HfZr3CN2 (Imm2); MACE-MPA-0 (machine-learned potential); ΔHf -1.34 eV/atom